Task: estimate the r²SCAN result for P replacing Ge or Si at the interface between Ge and the Si(110) substrate (1.59×10¹⁴ per cm²).
Answer: energy relative to the main interface site (in place of Ge, in the interior of Ge) 0.07 eV

Q: What does r²SCAN give for (010)-oriented NiSi contact on (001)-oriented silicon, with indium substituted for silicon at the interface (1.69×10¹⁴ per cm²) (remark: an idealized interface; this method failed its lab check)?
A: The energy relative to the main interface site (in place of Si, in the interior of Si) is 1.09 eV, the energy relative to the main interface site (in place of Si, in the seventh atomic layer of Si) is 1.07 eV, the energy relative to the main interface site (in place of Si, in the third atomic layer of Si) is 0.75 eV, the energy relative to the main interface site (in place of Si, in the first atomic layer of Si) is 0.00 eV, the energy relative to the main interface site (in place of Si, in the second atomic layer of NiSi) is 0.27 eV and the energy relative to the main interface site (in place of Si, in the third atomic layer of NiSi) is 0.36 eV.

Task: estimate the HSE06 result for interfacial H interstitial in C54-TiSi2(010) on Si(001) (1.35×10¹⁴ per cm²) (remark: the contact is strongly strained; an idealized interface; the same calculation in r2SCAN failed its lab check).
Answer: energy relative to the main interface site (as an interstitial, in the interior of Si) 1.80 eV, energy relative to the main interface site (as an interstitial, in the interface) 0.00 eV and energy relative to the main interface site (as an interstitial, in the interior of C54-TiSi2) 0.37 eV

Task: estimate the r²SCAN result for AlAs on (001) GaAs with Bi substitution for As at the interface (1.56×10¹⁴ per cm²).
Answer: energy relative to the main interface site (in place of As, in the interior of GaAs) -0.01 eV, energy relative to the main interface site (in place of As, in the seventh atomic layer of GaAs) -0.01 eV, energy relative to the main interface site (in place of As, in the third atomic layer of GaAs) 0.00 eV, energy relative to the main interface site (in place of As, in the first atomic layer of GaAs) 0.19 eV, energy relative to the main interface site (in place of As, in the second atomic layer of AlAs) 0.37 eV and energy relative to the main interface site (in place of As, in the interior of AlAs) 0.38 eV

Task: estimate the HSE06 result for substitutional P on the Si site at the type-B NiSi2/Si(111) interface (1.95×10¹⁴ per cm²) (remark: a lone dopant may differ; an idealized interface; the same calculation in r2SCAN failed its lab check).
Answer: energy relative to the main interface site (in place of Si, in the interior of Si) 0.58 eV, energy relative to the main interface site (in place of Si, in the third atomic layer of Si) 0.29 eV, energy relative to the main interface site (in place of Si, in the second atomic layer of Si) 0.09 eV, energy relative to the main interface site (in place of Si, in the first atomic layer of Si) 0.00 eV and energy relative to the main interface site (in place of Si, in the interior of NiSi2) 0.85 eV

Q: What does r²SCAN give for the B-for-Ga or B-for-In substitution at the heterointerface of In0.5Ga0.5P on (001)-oriented GaAs (1.56×10¹⁴ per cm²)?
A: The energy relative to the main interface site (in place of Ga, in the interior of GaAs) is 0.09 eV, the energy relative to the main interface site (in place of Ga, in the eighth atomic layer of GaAs) is 0.08 eV, the energy relative to the main interface site (in place of Ga, in the fourth atomic layer of GaAs) is 0.01 eV, the energy relative to the main interface site (in place of Ga, in the second atomic layer of GaAs) is 0.04 eV, the energy relative to the main interface site (in place of In, in the first atomic layer of In0.5Ga0.5P) is 0.14 eV and the energy relative to the main interface site (in place of Ga, in the first atomic layer of In0.5Ga0.5P) is 0.00 eV.

Q: What does HSE06 give for Al incorporated on Ge or Si sites at the boundary between the Si0.75Ge0.25 layer and the underlying Si(001) (1.69×10¹⁴ per cm²) (remark: the alloy is an ordered stand-in)?
A: The energy relative to the main interface site (in place of Si, in the interior of Si) is 0.19 eV, the energy relative to the main interface site (in place of Si, in the first atomic layer of Si0.75Ge0.25) is 0.05 eV, the energy relative to the main interface site (in place of Si, in the second atomic layer of Si0.75Ge0.25) is 0.00 eV and the energy relative to the main interface site (in place of Si, in the interior of Si0.75Ge0.25) is -0.04 eV.

Task: estimate the r²SCAN result for La substituting for Si at the Si(111)/SiO2 interface (abrupt model) (1.95×10¹⁴ per cm²) (remark: energies inside the insulator are largely the cost of charging the slab; a lone dopant may differ; an idealized interface; this method failed its lab check).
Answer: energy relative to the main interface site (in place of Si, in the interior of Si) 1.74 eV, energy relative to the main interface site (in place of Si, in the sixth atomic layer of Si) 1.65 eV, energy relative to the main interface site (in place of Si, in the third atomic layer of Si) 1.50 eV, energy relative to the main interface site (in place of Si, in the first atomic layer of Si) 0.79 eV, energy relative to the main interface site (in place of Si, in the interface) 0.00 eV and energy relative to the main interface site (in place of Si, in the interior of SiO2) 2.87 eV